DFT results

Sc-Mg compound Sc₅Mg [Cm] by DFT (r2SCAN) -> Sc 3d orbital occupancy per atom 1.9, barycentre of the filled part of the Sc 3d band referenced to the Fermi energy -0.86 eV